First-principles data

Q: What does PBEsol give for Cu₃AlS₄ [I-42m] (+1.5% uniaxial strain along [001])?
A: The density of states within about 0.2 eV of the Fermi energy is 0.658 states/eV per atom, the strain energy is 0.535 meV atom⁻¹ and the longitudinal stress in uniaxial tension (+) or compression (−) is 0.750 GPa.

Task: estimate the HSE06 result for TiNiCuAl [F-43m] (-1% biaxial strain in the (001) plane).
Answer: density of states within about 0.2 eV of the Fermi energy 0.326 states/eV per atom, mean magnitude of the group velocity on the Fermi surface 4.284 10⁵ m/s, strain energy 1.359 meV atom⁻¹ and mean biaxial stress (tension positive) -1.666 GPa

Task: estimate the HSE06 result for TaNb₃W₂C₃ [P3m1].
Answer: density of states within about 0.2 eV of the Fermi energy 0.311 states/eV per atom

Q: What does AM05 give for HfNiTi₂Si₄ [Pm] (remark: doubtful: it relaxed to a cell whose proportions differ from the given one's by over 8%)?
A: The density of states within about 0.2 eV of the Fermi energy is 0.581 states/eV per atom.

Task: estimate the r²SCAN-L result for Ag2HfAs2 [P-3m1].
Answer: density of states within about 0.2 eV of the Fermi energy 0.086 states/eV per atom

Task: estimate the PBEsol result for Cs₂IrClBr₅ [I4mm].
Answer: density of states within about 0.2 eV of the Fermi energy 0.808 states/eV per atom, near-EF spin polarization -63.96 %, modulus of rigidity (Hill average) 5.88 GPa, Hill Young's modulus EH 15.12 GPa, elastic modulus C11 21.05 GPa and elastic modulus C12 4.80 GPa

Task: estimate the N12 result for PdGaIn4 [P4/mmm] (remark: doubtful).
Answer: density of states within about 0.2 eV of the Fermi energy 0.321 states/eV per atom

Q: What does optB88-vdW give for TaMo₅ [Cmmm]?
A: The density of states within about 0.2 eV of the Fermi energy is 0.540 states/eV per atom.

Q: What does HSE06 give for Mg₃In [P6₃/mmc]?
A: The density of states within about 0.2 eV of the Fermi energy is 0.413 states/eV per atom.

Task: estimate the r2SCAN result for LaMo2Si2N [I4/mmm].
Answer: density of states within about 0.2 eV of the Fermi energy 0.319 states/eV per atom, unscreened plasma energy averaged over polarisation directions 2.649 eV, ab-plane unscreened plasma frequency 3.067 eV, intraband plasma frequency ωp (E ∥ c) 1.496 eV, (ρλ)_avg over directions 29.27 10⁻¹⁶ Ω m² and product of resistivity and electron mean free path in the ab plane 21.56 10⁻¹⁶ Ω m²

Q: What does PBEsol give for CuIn2 [P4/nmm] (remark: doubtful)?
A: The density of states within about 0.2 eV of the Fermi energy is 0.368 states/eV per atom.

Q: What does r²SCAN+rVV10 give for PtPbSeTe [Pmn2₁]?
A: The density of states within about 0.2 eV of the Fermi energy is 0.377 states/eV per atom.

Task: estimate the HSE06 result for Mg₂LaPt₂ [I4/mmm].
Answer: density of states within about 0.2 eV of the Fermi energy 0.378 states/eV per atom

Q: What does PBEsol give for Ti₄CN₂ [I4/mmm] (on the lattice of Hf4CN2)?
A: The density of states within about 0.2 eV of the Fermi energy is 0.728 states/eV per atom.

Q: What does LDA (VWN) give for Nb₂WB₆ [R-3m] (on the lattice of Mo2WB6)?
A: The density of states within about 0.2 eV of the Fermi energy is 0.396 states/eV per atom.

Q: What does LDA give for C40 vanadium disilicide [P6₂22] (+2.4% uniaxial strain along [11-20])?
A: The density of states within about 0.2 eV of the Fermi energy is 0.572 states/eV per atom, the strain energy is 7.892 meV atom⁻¹ and the longitudinal stress in uniaxial tension (+) or compression (−) is 8.493 GPa.

Task: estimate the N12 result for Hg₂Ge₂Bi₃As [C2].
Answer: density of states within about 0.2 eV of the Fermi energy 0.196 states/eV per atom

Q: What does MVS give for Ti₃InO [Cmmm]?
A: The density of states within about 0.2 eV of the Fermi energy is 0.640 states/eV per atom.

Q: What does PBEsol give for LaTi₂Si₂N [I4/mmm] (remark: doubtful: the average over energy may be far from the value at the Fermi level itself, and can even change the other way)?
A: The density of states within about 0.2 eV of the Fermi energy is 0.947 states/eV per atom.

Task: estimate the PBEsol result for HfPtAl [P6₃/mmc].
Answer: density of states within about 0.2 eV of the Fermi energy 0.591 states/eV per atom, modulus of rigidity (Hill average) 59.47 GPa, Hill Young's modulus EH 159.6 GPa, elastic modulus C11 304.5 GPa, elastic modulus C12 132.6 GPa and elastic modulus C13 125.8 GPa

Q: What does PBEsol give for ReB2-type ruthenium diboride?
A: The density of states within about 0.2 eV of the Fermi energy is 0.352 states/eV per atom, the unscreened plasma energy averaged over polarisation directions is 3.582 eV, the ab-plane unscreened plasma frequency is 2.084 eV, the intraband plasma frequency ωp (E ∥ c) is 5.460 eV, the (ρλ)_avg over directions is 15.29 10⁻¹⁶ Ω m² and the product of resistivity and electron mean free path in the ab plane is 31.14 10⁻¹⁶ Ω m².

Task: estimate the PBEsol result for LaPtGe3 [I4mm] (+1.5% uniaxial strain along [001]).
Answer: density of states within about 0.2 eV of the Fermi energy 0.271 states/eV per atom, strain energy 1.587 meV atom⁻¹ and longitudinal stress in uniaxial tension (+) or compression (−) 1.594 GPa

Q: What does r2SCAN give for MgInCu₃Ag [R3m]?
A: The density of states within about 0.2 eV of the Fermi energy is 0.411 states/eV per atom.

Task: estimate the optB88-vdW result for TaNb₂V₂N₅ [P3m1].
Answer: density of states within about 0.2 eV of the Fermi energy 0.146 states/eV per atom

Task: estimate the PBEsol result for La₂NiP₂ [I4/mmm] (+1.5% biaxial strain in the (100) plane).
Answer: density of states within about 0.2 eV of the Fermi energy 0.293 states/eV per atom, strain energy 4.098 meV atom⁻¹ and mean biaxial stress (tension positive) 1.826 GPa

Task: estimate the GAM result for PdSi₂ [Fm-3m] (on the lattice of NiSi2).
Answer: density of states within about 0.2 eV of the Fermi energy 0.290 states/eV per atom and mean magnitude of the group velocity on the Fermi surface 5.764 10⁵ m/s

Task: estimate the HSEsol result for HfAg₂Au [I4/mmm].
Answer: density of states within about 0.2 eV of the Fermi energy 0.419 states/eV per atom and mean magnitude of the group velocity on the Fermi surface 5.572 10⁵ m/s

Q: What does LDA give for GaSnSb [P-3m1] (+3% uniaxial strain along [1-100])?
A: The density of states within about 0.2 eV of the Fermi energy is 0.035 states/eV per atom, the strain energy is 5.946 meV atom⁻¹ and the longitudinal stress in uniaxial tension (+) or compression (−) is 2.101 GPa.

Q: What does PBEsol give for CoNiGeSi₃ [R3m] (+1.6% uniaxial strain along [0001])?
A: The density of states within about 0.2 eV of the Fermi energy is 0.199 states/eV per atom, the strain energy is 2.100 meV atom⁻¹ and the longitudinal stress in uniaxial tension (+) or compression (−) is 3.412 GPa.

Q: What does vdW-DF2 give for yuanjiangite (AuSn)?
A: The density of states within about 0.2 eV of the Fermi energy is 0.415 states/eV per atom and the mean magnitude of the group velocity on the Fermi surface is 10.03 10⁵ m/s.

Q: What does TPSS give for rock-salt InSe [Fm-3m] (+2.25% biaxial strain in the (001) plane)?
A: The density of states within about 0.2 eV of the Fermi energy is 0.476 states/eV per atom and the mean magnitude of the group velocity on the Fermi surface is 8.202 10⁵ m/s.

Task: estimate the r2SCAN result for InGa₃NAs₃ [Pm].
Answer: density of states within about 0.2 eV of the Fermi energy 0.030 states/eV per atom